We ran r2SCAN on Al₄Ca [I4/mmm, tetragonal] and found that its D_calc is 2.34 g/cm3, its decomposition energy (negative if stable) is 0 meV per atom, its cohesive energy of the solid is 3.51 eV/atom and its total density of states (TDOS) at EF is 0.28 per eV per atom. Experiment gives Al4Ca (phase not stated) a density of 2.33 g/cm³ (X-ray density).
When Na₄Ge₂Te₅ [P-1, triclinic] is calculated with r2SCAN+rVV10, the D_calc is 4.33 g/cm3, the decomposition energy (negative if stable) is -25 meV per atom and the cohesive energy of the solid is 2.99 eV/atom.
We ran r2SCAN on Sc4ZrO [C2/c] and found that its D_calc is 4.00 g/cm3, its decomposition energy (negative if stable) is 25 meV per atom, its cohesive energy of the solid is 5.16 eV/atom and its total density of states (TDOS) at EF is 0.94 per eV per atom.
When K2HfF6 [C2/c] is calculated with r2SCAN+rVV10, the D_calc is 4.92 g/cm3, the decomposition energy (negative if stable) is -23 meV per atom and the cohesive energy of the solid is 5.30 eV/atom. Experimentally, K2HfF6 (C2/c) has a density of 4.76 g/cm³.
When AgCu₂Y₆ [P-62m, hexagonal] is calculated with r2SCAN+rVV10, the D_calc is 5.56 g/cm3, the decomposition energy (negative if stable) is 46 meV per atom, the cohesive energy of the solid is 4.30 eV/atom and the total density of states (TDOS) at EF is 0.44 per eV per atom.
When In₄CdSb₄Se [R3m, rhombohedral] is calculated with r2SCAN+rVV10, the D_calc is 5.64 g/cm3, the decomposition energy (negative if stable) is 18 meV per atom and the cohesive energy of the solid is 2.87 eV/atom.
When TiZr₃Mg₂C₂ [P3m1, trigonal] is calculated with r2SCAN, the D_calc is 4.49 g/cm3, the decomposition energy (negative if stable) is 59 meV per atom, the cohesive energy of the solid is 5.56 eV/atom and the total density of states (TDOS) at EF is 0.69 per eV per atom.
When TiCu₄Se₄ [I-42m, tetragonal] is calculated with r2SCAN+rVV10, the D_calc is 5.88 g/cm3, the decomposition energy (negative if stable) is -8 meV per atom and the cohesive energy of the solid is 4.15 eV/atom.
We ran r2SCAN on Pr2BiVO8 [I-4m2] and found that its D_calc is 5.75 g/cm3 and its decomposition energy (negative if stable) is 100 meV per atom.
When Pt3Cd [Pm-3m] is calculated with r2SCAN, the D_calc is 18.05 g/cm3, the decomposition energy (negative if stable) is -1 meV per atom, the cohesive energy of the solid is 4.75 eV/atom and the total density of states (TDOS) at EF is 1.03 per eV per atom.
We ran r2SCAN+rVV10 on HfCuKS₃ [Cmcm, orthorhombic] and found that its D_calc is 5.03 g/cm3, its decomposition energy (negative if stable) is -92 meV per atom and its cohesive energy of the solid is 4.99 eV/atom.
We ran r2SCAN+rVV10 on RuTeSe [P2₁3, cubic] and found that its D_calc is 8.61 g/cm3, its decomposition energy (negative if stable) is 12 meV per atom and its cohesive energy of the solid is 4.44 eV/atom.